Simulation summary

Q: What does HSE06 ΔSCF on r²SCAN+rVV10 geometries give for a Hf atom (in C7H12HfNO; bonded to N, O and 5 C, and to 2 O of the surface) of the adsorbed product of the step O-Hf(C5H5)(NMe2)2* + H2O → O-Hf(C5H5)(NMe2)(OH)* + HNMe2 (earlier: HfCp(NMe2)3 binds at O-H and loses NMe2 as HNMe2) on amorphous HfO2 with 6.7 OH per nm² (coverage 0.84 per nm²) (remark: not checked against measurements; one small patch, and a learned potential made the glass; the product may have lower forms; less sure for a transition metal in a compound)?
A: The Hf 4f7/2 BE shift vs. Hf bound to 3 N and 5 C in CpHf(NMe2)3 vapor is -0.02 eV.